Computed values

HSE run on tetragonal TiCu2Li2S4 (I-42m, No. 121) finished: calculated band gap = 2.7 eV
HSE run on tetragonal ordered MgSn0.5Ge0.5As2 (I-4, No. 82) finished: calculated band gap = 1.4 eV
M06-SX run on rhombohedral InLuSe2 (R-3m, No. 166) finished: calculated band gap = 0.9 eV
r²SCAN run on ScLa2Y (P4/mmm) finished: calculated band gap = 0.0 eV
HSE run on tetragonal Ga2CaSiN4 (I-42m, No. 121) finished: calculated band gap = 3.1 eV
optB88-vdW run on Mg2Zn6S5Se3 (P3m1) finished: calculated band gap = 1.8 eV
WC run on tetragonal ordered W0.5Mo1.5Nb (P4/mmm, No. 123) finished: calculated band gap = 0.0 eV
RS-DDH run on orthorhombic strontium pyrotantalate (Cmcm, No. 63), external pressure of 15 GPa finished: calculated band gap = 4.9 eV [observed: Sr2Ta2O7 (Cmcm) at ambient pressure: band gap 4.6 eV (powder)]